{"compound": "tetragonal AgPd₃S₄", "space_group": "P4₂/m", "method": "r2SCAN", "plasma frequency ωp [eV]": 1.57, "root-mean-square Fermi velocity [×10⁵ m/s]": 2.41, "ρ0λ product [×10⁻¹⁶ Ω m²]": 55.5, "minimum plasma frequency [eV]": 1.44, "max. plasma freq. [eV]": 1.63, "ρ × λ (best axis) [×10⁻¹⁶ Ω m²]": 53.7}
{"compound": "Mn2Pt4Cu3", "space_group": "C2/m", "method": "r2SCAN", "plasma frequency ωp [eV]": 3.28, "root-mean-square Fermi velocity [×10⁵ m/s]": 4.09, "ρ0λ product [×10⁻¹⁶ Ω m²]": 20.6, "minimum plasma frequency [eV]": 2.86, "max. plasma freq. [eV]": 3.91, "ρ × λ (best axis) [×10⁻¹⁶ Ω m²]": 15.4}
{"compound": "monoclinic La₄ZnIn", "space_group": "C2/m", "method": "r2SCAN", "plasma frequency ωp [eV]": 3.44, "root-mean-square Fermi velocity [×10⁵ m/s]": 4.34, "ρ0λ product [×10⁻¹⁶ Ω m²]": 19.4, "minimum plasma frequency [eV]": 2.86, "max. plasma freq. [eV]": 3.73, "ρ × λ (best axis) [×10⁻¹⁶ Ω m²]": 16.4}
{"compound": "Sr2Mg5Al5", "space_group": "Pmmm", "method": "r2SCAN", "plasma frequency ωp [eV]": 4.89, "root-mean-square Fermi velocity [×10⁵ m/s]": 7.47, "ρ0λ product [×10⁻¹⁶ Ω m²]": 16.4, "minimum plasma frequency [eV]": 4.11, "max. plasma freq. [eV]": 5.37, "ρ × λ (best axis) [×10⁻¹⁶ Ω m²]": 13.7}
{"compound": "tetragonal PtCu₄Au₃", "space_group": "I4/mmm", "method": "r2SCAN", "plasma frequency ωp [eV]": 6.87, "root-mean-square Fermi velocity [×10⁵ m/s]": 10.1, "ρ0λ product [×10⁻¹⁶ Ω m²]": 10.7, "minimum plasma frequency [eV]": 6.79, "max. plasma freq. [eV]": 7.05, "ρ × λ (best axis) [×10⁻¹⁶ Ω m²]": 10.3}
{"compound": "FeCo3", "space_group": "Pm-3m", "method": "r2SCAN", "plasma frequency ωp [eV]": 7.18, "root-mean-square Fermi velocity [×10⁵ m/s]": 6.39, "ρ0λ product [×10⁻¹⁶ Ω m²]": 7.28, "current spin polarization [%]": 49}
{"compound": "orthorhombic Y₂Pd₅Cu₅", "space_group": "Pmmm", "method": "r2SCAN", "plasma frequency ωp [eV]": 4.56, "root-mean-square Fermi velocity [×10⁵ m/s]": 6.90, "ρ0λ product [×10⁻¹⁶ Ω m²]": 16.8, "minimum plasma frequency [eV]": 4.18, "max. plasma freq. [eV]": 4.78, "ρ × λ (best axis) [×10⁻¹⁶ Ω m²]": 15.7}
{"compound": "monoclinic Pd₄SnSb", "space_group": "C2/m", "method": "r2SCAN", "plasma frequency ωp [eV]": 5.66, "root-mean-square Fermi velocity [×10⁵ m/s]": 7.06, "ρ0λ product [×10⁻¹⁶ Ω m²]": 11.4, "minimum plasma frequency [eV]": 4.76, "max. plasma freq. [eV]": 6.29, "ρ × λ (best axis) [×10⁻¹⁶ Ω m²]": 9.21}
{"compound": "La8NiAl2", "space_group": "C2/m", "method": "r2SCAN", "plasma frequency ωp [eV]": 2.39, "root-mean-square Fermi velocity [×10⁵ m/s]": 2.57, "ρ0λ product [×10⁻¹⁶ Ω m²]": 23.7, "minimum plasma frequency [eV]": 2.02, "max. plasma freq. [eV]": 2.60, "ρ × λ (best axis) [×10⁻¹⁶ Ω m²]": 20.1}
{"compound": "monoclinic Y₆BiAs₂P₃", "space_group": "C2/m", "method": "r2SCAN", "plasma frequency ωp [eV]": 1.81, "root-mean-square Fermi velocity [×10⁵ m/s]": 5.49, "ρ0λ product [×10⁻¹⁶ Ω m²]": 86.3, "minimum plasma frequency [eV]": 1.74, "max. plasma freq. [eV]": 1.94, "ρ × λ (best axis) [×10⁻¹⁶ Ω m²]": 77.5}
{"compound": "tetragonal TiRh₄Zn₂Sn", "space_group": "P4/mmm", "method": "r2SCAN", "plasma frequency ωp [eV]": 3.83, "root-mean-square Fermi velocity [×10⁵ m/s]": 5.45, "ρ0λ product [×10⁻¹⁶ Ω m²]": 19.9, "minimum plasma frequency [eV]": 3.61, "max. plasma freq. [eV]": 4.22, "ρ × λ (best axis) [×10⁻¹⁶ Ω m²]": 16.7}
{"compound": "trigonal LaY₂P₃", "space_group": "P-3m1", "method": "r2SCAN", "plasma frequency ωp [eV]": 1.15, "root-mean-square Fermi velocity [×10⁵ m/s]": 4.48, "ρ0λ product [×10⁻¹⁶ Ω m²]": 173}
{"compound": "Ni3Sn2", "space_group": "R-3m", "method": "r2SCAN", "plasma frequency ωp [eV]": 2.67, "root-mean-square Fermi velocity [×10⁵ m/s]": 2.78, "ρ0λ product [×10⁻¹⁶ Ω m²]": 20.6, "minimum plasma frequency [eV]": 2.57, "max. plasma freq. [eV]": 2.86, "ρ × λ (best axis) [×10⁻¹⁶ Ω m²]": 18.9}
{"compound": "D019 MoRh₃", "space_group": "P6₃/mmc", "method": "r2SCAN", "plasma frequency ωp [eV]": 4.93, "root-mean-square Fermi velocity [×10⁵ m/s]": 3.99, "ρ0λ product [×10⁻¹⁶ Ω m²]": 8.97, "minimum plasma frequency [eV]": 4.84, "max. plasma freq. [eV]": 5.10, "ρ × λ (best axis) [×10⁻¹⁶ Ω m²]": 7.73}
{"compound": "monoclinic Y₂CuS₄", "space_group": "P2₁/m", "method": "r2SCAN", "plasma frequency ωp [eV]": 3.23, "root-mean-square Fermi velocity [×10⁵ m/s]": 10.1, "ρ0λ product [×10⁻¹⁶ Ω m²]": 47.4, "minimum plasma frequency [eV]": 0.10, "max. plasma freq. [eV]": 5.60, "ρ × λ (best axis) [×10⁻¹⁶ Ω m²]": 15.8}
{"compound": "rhombohedral AgCu₈Se₆", "space_group": "R-3", "method": "r2SCAN", "plasma frequency ωp [eV]": 2.44, "root-mean-square Fermi velocity [×10⁵ m/s]": 2.56, "ρ0λ product [×10⁻¹⁶ Ω m²]": 23.1, "minimum plasma frequency [eV]": 1.56, "max. plasma freq. [eV]": 2.78, "ρ × λ (best axis) [×10⁻¹⁶ Ω m²]": 18.5}